First-principles data

Calculations on CdScSe2 (P4/mmm) with PBEsol yield a calculated E<sub>g</sub> of 0.0 eV. Calculations on TiSTe (P-3m1) with r²SCAN yield a calculated E<sub>g</sub> of 0.0 eV. With PBEsol, we obtain for Zn6S5O (Pm) a calculated E<sub>g</sub> of 0.9 eV. With HSE06+D3, we obtain for ZrTi<sub>2</sub>S<sub>3</sub>H<sub>3</sub>Br<sub>3</sub> (Cm) a calculated E<sub>g</sub> of 2.0 eV. With HSE06, we obtain for Li<sub>4</sub>Pd<sub>4</sub>Ge (I4/mmm) a calculated E<sub>g</sub> of 0.0 eV. Calculations on FePdRhGe (F-43m) with LDA (VWN) yield a calculated E<sub>g</sub> of 0.0 eV. Calculations on PtGe2 (Pnnm) (+1% biaxial strain in the (001) plane) with HSE06 yield a calculated E<sub>g</sub> of 0.0 eV. Experimentally, unstrained PtGe2 (Pnnm) has a band gap of 0 eV (metallic, no gap). With HSEsol, we obtain for VRuAgZn (F-43m) (in the VRuRhZn lattice) a calculated E<sub>g</sub> of 0.0 eV. Calculations on AsSBr (P63mc) with vdW-DF-C09 yield a calculated E<sub>g</sub> of 1.4 eV. Experiment gives AsSBr (phase not stated) an optical gap of 2.67 eV (absorption edge). Calculations on CdSiPAs (I212121) (on the lattice of MgSiPAs) with TASK yield a calculated E<sub>g</sub> of 1.9 eV. Calculations on AgCu5 (P4/mmm) (at 20 GPa) with BEEF-vdW yield a calculated E<sub>g</sub> of 0.0 eV. Calculations on Cs4AuAgAs2 (C2/m) with PBEsol+D3(BJ) yield a calculated E<sub>g</sub> of 0.7 eV. Calculations on VW<sub>2</sub> (I4/mmm) with optB88-vdW yield a calculated E<sub>g</sub> of 0.0 eV. Calculations on LaOsSi3 (I4mm) (-2% biaxial strain in the (001) plane) with SCAN yield a calculated E<sub>g</sub> of 0.0 eV. Calculations on Sr<sub>2</sub>Ca<sub>2</sub>AsS<sub>2</sub>Cl (Imm2) with OFR2 yield a calculated E<sub>g</sub> of 1.3 eV. Calculations on CaMgS2O8 (R-3) with evGW0@r2SCAN yield a calculated E<sub>g</sub> of 9.8 eV.